Compound, Symmetry, Case, Functional, Electron affinity (EA) [eV]
SrCaMgP2, Cmc21, "(110) surface, 8.2 Å film", TASK, 0.6
Cs4KH5, R-3m, "(11-20) surface, 6.5 Å film", LDA, 1.1
alpha-thorium(IV) chloride, -, "(100) surface plane, 12.9 Å slab", r2SCAN, 4.4
BaBe2N2, I4/mcm, "(101) surface, 9.3 Å film", PBEsol+D3, 1.8
orthorhombic HgZn2S3, Fdd2, "(010) surface plane, 5.9 Å slab", r2SCAN, 3.9
monoclinic Ga2S2Te, Cc, "(010) surface plane, 6.9 Å slab", LDA, 4.6
Sr2PbO4-type cadmium orthostannate, -, "(110) surface plane, 9.7 Å slab", PBEsol, 5.1
orthorhombic Cs2PdS2, Immm, "(010) surface plane, 11.0 Å slab", HSE12s, 2.8
monoclinic CuSe2Cl, P21/c, "two-dimensional (2D) nanosheet, 3 ML", rVV10, 5.2
rhombohedral Ca4MgTe5, R-3m, "(11-20) surface plane, 6.6 Å slab", r2SCAN, 2.9
rhombohedral calcium nitride bromide, R-3m, "(11-20) surface plane, 3.7 Å slab", rSCAN, 1.7
tetragonal SrGeN2, I-42d, "(110) surface plane, 6.0 Å slab", PBEsol, 2.4